Computed values

When Ag₂Se in P3̄m1 is calculated with DFT (PBEsol) (remark: doubtful), the mean Fermi velocity ⟨v_F⟩ is 4.509 10⁵ m/s.